BaYbLuNiO5 (space group Imm2)
functional: r²SCAN
remark: 4f levels left out
calculated band gap Eg: 1.45 eV

ZrVN2 (zirconium vanadium nitride) (space group I41/amd), Co-for-vanadium substitution, substituted fraction x = 1/8
functional: TM
remark: not the ground state
DOS within ~0.4 eV of EF: 0.549 states/eV per atom
spin polarisation of the electronic states near the Fermi level: 45.39 %
net spin magnetization integrated over the cell: 14.94 μ_B
largest atomic spin magnetic moment: 2.087 μ_B

Pt-Pd-Ag compound PtPd2Ag6 (space group C2/m), (100)-oriented surface, thickness t = 4.2 Å
functional: r²SCAN
average distance from each atom to its closest neighbor: 2.755 angstrom
geometric slab thickness excluding atomic radii: 2.781 angstrom
minimum interatomic distance: 2.618 angstrom

Nb4Ni2S8Te3Se (space group P1)
functional: rVV10
atomic volume: 21.7 Å^3/atom

TaMoS4 (tantalum molybdenum sulfide) (space group Pmma), nanosheet, 2L
functional: r²SCAN
work function: 6.14 eV

Y-Rh-Zn compound YRh2Zn2 (space group P4/mbm)
functional: r²SCAN+D3(BJ)-ATM
DOS within ~0.2 eV of EF: 0.291 states/eV per atom

Co-Ni-Cu compound CoNi2Cu5 (space group Pm)
functional: HSEsol
DOS within ~0.4 eV of EF: 0.265 states/eV per atom
spin polarisation of the electronic states near the Fermi level: -19.57 %
largest atomic spin magnetic moment: 2.180 μ_B

Ta-Mo compound Ta2Mo3 (space group P4/mmm)
functional: EAM (force field)
atomic volume: 16.5 Å^3/atom

TlBr (thallium bromide) (space group P63/mmc), (11-20)-oriented surface, thickness t = 11.2 Å
functional: TASK
ionization potential: 5.50 eV

TiAlV2C4 (titanium aluminum vanadium carbide) (space group C2/m)
functional: PBEsol
DOS within ~0.2 eV of EF: 0.304 states/eV per atom
G_VRH: 191.4 GPa
Hill Young's modulus EH: 467.5 GPa
ν (Hill average): 0.221
polycrystalline longitudinal sound velocity: 10.24 km/s
speed of sound (shear waves, polycrystal): 6.125 km/s

Zr-Cu-Al compound ZrCuAl2 (space group C2/m)
functional: r²SCAN
DOS within ~0.4 eV of EF: 0.293 states/eV per atom

CrSc2SbO8 (space group Cmmm), Ca-for-Sc substitution, substituted fraction x = 1/8
functional: r²SCAN+rVV10
substitution energy E_sub: 4.22 eV

Ti-Ta-W-Mo compound TiTa2W2Mo4 (space group C2/m)
functional: PBEsol
Debye temperature from elastic constants: 377.0 K

InAl4P4As (space group Imm2), neutral Al vacancy (site 2 of 4), 30-atom cell, from the pure elements
functional: r²SCAN+D3(BJ)
defect formation energy: 4.91 eV

BaCoRhGe2 (barium cobalt rhodium germanide) (space group I-4m2), (100)-oriented surface, thickness t = 8.1 Å
functional: LDA
DOS within ~0.2 eV of EF: 0.644 states/eV per atom

La2MgGeO6 (space group R-3), Mo-for-Mg substitution, substituted fraction x = 1/4
functional: BLYP+U
net spin magnetization integrated over the cell: 2 μ_B
largest atomic spin magnetic moment: 1.785 μ_B

FePt3Ni4 (space group Immm), (010) surface, 5.6 Å film
functional: r²SCAN
magnetization M: 1.00 μB per atom

LiBaGaP2 (lithium barium gallium phosphide) (space group C2/m), (110)-oriented surface, thickness t = 7.6 Å
functional: vdW-DF-C09
ionization potential: 3.79 eV

Ni-Ag-Sn compound Ni2AgSn4 (space group R-3m), (0001)-oriented surface, thickness t = 8.8 Å
functional: HSE12s
calculated band gap Eg: 0.00 eV

Ta-W-Mo compound Ta3W2Mo (space group Cmmm)
functional: LDA
DOS within ~0.4 eV of EF: 0.722 states/eV per atom

BaPdCl4 (barium palladium chloride) (space group Pbcn), Cu-for-Pd substitution, substituted fraction x = 1/4
functional: r²SCAN
net spin magnetization integrated over the cell: 1 μ_B
largest atomic spin magnetic moment: 0.557 μ_B

Zn15AlS10Te6 (space group P1)
functional: MS-B86bl
remark: doubtful
largest atomic spin magnetic moment: 0.015 μ_B

Sr2TaNb4O9 (strontium tantalum niobium oxide) (space group P4/mmm), Se-for-O substitution (next to 2 Ta), substituted fraction x = 1/18
functional: r²SCAN+D3(BJ)
DOS within ~0.4 eV of EF: 0.213 states/eV per atom

RuPtP (space group F-43m), (110) surface, 11.8 Å film
functional: r²SCAN+SOC
remark: doubtful
DOS within ~0.2 eV of EF: 0.500 states/eV per atom

Nb-Al compound Nb3Al2 (space group P4/mbm), (100)-oriented surface, thickness t = 17.4 Å
functional: mBEEF
work function: 4.24 eV

CV2 (space group P-3m1), Br-for-C substitution, substituted fraction x = 1/9
functional: r²SCAN
a-axis lattice constant: 2.939 angstrom
c-axis length: 4.540 angstrom
average bond length at the dopant site (6 nearest neighbors): 2.282 angstrom
relative change in volume per atom: 5.289 %

YNi2Ge, (10-10) film, about 10 Å thick (on the ordered crystal's own axes), with Au for the outermost Ni
functional: PBEsol
work function: 3.75 eV

Pb3S2Se (space group P21/m), (010) surface, 8.4 Å film
functional: PET-MAD-S 1.6 (machine-learned potential)
surface energy per unit area: 0.28 J m⁻²

In3Ga3P2SbAs3 (space group P1)
functional: r²SCAN
atomic volume: 25.6 Å^3/atom

MnSn4Te5 (manganese tin telluride) (space group I4), (110)-oriented surface, thickness t = 20.7 Å
functional: PBEsol
remark: not the ground state
ionization potential: 4.07 eV

TiZrGe2O8 (space group I-4)
functional: PBEsol
G_VRH: 75.45 GPa
Hill Young's modulus EH: 203.0 GPa
mixing energy relative to ZrGeO4 and TiGeO4 in the I41/a structure: 16.47 meV atom⁻¹
ν (Hill average): 0.345
polycrystalline longitudinal sound velocity: 7.441 km/s
speed of sound (shear waves, polycrystal): 3.618 km/s

In4SeS3 (space group P1)
functional: r²SCAN+D3(BJ)
electron effective mass: 0.30 mₑ